compound; symmetry; functional; RPA-calculated compound formation energy ΔE_f per Pb [eV]
YPb3; Pm-3m; derived from the RPA on formation and cohesion (on PBEsol's orbitals); -0.47
YPb; I41/amd; derived from the RPA on formation and cohesion (on PBEsol's orbitals); -1.27
YPb2; Cmcm; derived from the RPA on formation and cohesion (on PBEsol's orbitals); -0.73